DFT results

MnCo (space group Pm-3m, no. 221)
functional: r2SCAN, at 300 K with vibrations
phonon-corrected volume V at 300 K from the r2SCAN meta-GGA: 11.58 Å³/atom

BaTm2O4 (space group Cmcm, no. 63)
functional: r2SCAN
ΔHf: -3.63 eV per atom

ScTi2N2 (space group P-3m1, no. 164)
functional: r2SCAN
net magnetic moment μ: 0.00 μ_B/atom

Pb27Sn8MoTe36 (space group Pmm2)
functional: r2SCAN+rVV10
incompressibility: 41 GPa

Cu2GaBO4 (space group I-4, no. 82)
functional: r2SCAN
cell volume per atom: 9.8 Å³/atom

GdNi2Ga (space group Pmma)
functional: r2SCAN
ΔHf: -0.52 eV per atom

PbSc2O2 (space group I4/mmm, no. 139)
functional: r2SCAN+rVV10
ΔHf: -2.72 eV per atom

MgHg4Te5 (space group I-4)
functional: a fit to the RPA's screening (on r2SCAN's bands)
screening parameter: 1.11 Å⁻¹

PtSc7Mo12O48 (space group P1, no. 1)
functional: r2SCAN
remark: the magnetic order is undecided
net magnetic moment μ: 0.01 μ_B/atom

BiS2 (space group C2/m)
functional: vdW-DF3-opt2
net magnetic moment μ: 0.00 μ_B/atom

AlB2-type MnB2 (space group P6/mmm, no. 191), double counting: fixed, kelvin: 600
functional: r2SCAN+DMFT at 600 K with a fixed double counting, paramagnetic
paramagnetic DMFT band gap: 0.0 eV
maximum instantaneous local moment along a single axis (DMFT): 2.38 μB
experiment: MnB2 (P6/mmm): band gap 0 eV (a metal, no gap)

SrMg9Zn2 (space group I41/amd)
functional: RPBE
ΔE_H (RPBE): -0.25 eV

YZr2N3 (space group I4/mmm, no. 139), (1 1 2) face
functional: PBEsol
surface energy γ: 1.80 J/m^2

Ga4SnSb2Se (space group I-42m, no. 121), (1 1 0) face
functional: r2SCAN+rVV10
surface energy γ: 0.65 J/m^2

InSb
functional: HSE06
calculated band gap: 0.35 eV
experiment: band gap 0.17 eV (zincblende, 300 K)

α-Si3N4 (space group P31c, no. 159)
functional: r2SCAN
density ρ: 3.19 g/cm3
decomposition energy (negative if stable): -497 meV/atom
cohesive energy (E_coh): 6.02 eV per atom
experiment: density 3.19 g/cm³ (α), cohesive energy 3993.2 kJ/mol (α)